First-principles data

Calculations on the reaction 1/2 Br2(g) → Br(surface) on Br-covered Si(100) at 3.4 Br atoms/nm², starting from the clean p(2×2) buckled-dimer surface (1.18 nm² cell) with r2SCAN+rVV10 (remark: this method missed its lab check on metals) yield a mean energy of reaction for building up this coverage from zero of -2.48 eV and a mean reaction energy between 1.7 nm⁻² and this coverage of -2.48 eV.
Calculations on the reaction SnCl4 → SnCl3* + Cl* on dried amorphous SiO2, with strained, exposed Si and 1.4 free OH per nm² (1.45 nm² cell) with optB88-vdW//r2SCAN+rVV10 (remark: r2SCAN+rVV10 missed its lab check on barriers; an unconfirmed saddle; one patch of a glass that a learned potential made; the slab has a lower form) yield a barrier height measured from the adsorbed state of 0.57 eV and a TS energy relative to separated reactants of -0.37 eV.